Calculated properties

AlGaS2 (#8), in the unit cell of AlGaSe2 / mBJ / calculated smallest direct gap 2.591 eV